## BaNb3O7N (Cm)
r2SCAN+SOC results
r2SCAN gap with the coupling: 1.37 eV

## Rb8As2Te (Immm)
r2SCAN+SOC results
r2SCAN gap with the coupling: 0.65 eV

## trigonal sodium uranyl tricarbonate
r2SCAN+SOC results
r2SCAN gap with the coupling: 2.38 eV

## Al2SeS2 (I41md)
r2SCAN+SOC results
r2SCAN gap with the coupling: 3.30 eV

## BaGe2S5 (Fd-3m)
r2SCAN+SOC results
r2SCAN gap with the coupling: 2.65 eV

## AM-1 (Na2TiSi4O11·2H2O)
r2SCAN+SOC results
r2SCAN gap with the coupling: 4.80 eV

## IrPTe (P21/c)
r2SCAN+SOC results
r2SCAN gap with the coupling: 0.80 eV

## NaCaLuH6 (sodium calcium lutetium hydride) (P-6)
r2SCAN+SOC results
r2SCAN gap with the coupling: 3.56 eV

## Ba4GeP4 (P42/nmc)
r2SCAN+SOC results
r2SCAN gap with the coupling: 0.56 eV

## intermetallic RbK3Ag2Bi2 (Pm)
r2SCAN+SOC results
r2SCAN gap with the coupling: 0.98 eV

## InCSO3F3 (P-1)
r2SCAN+SOC results
r2SCAN gap with the coupling: 4.24 eV

## AuScOSe (P2221)
r2SCAN+SOC results
r2SCAN gap with the coupling: 1.53 eV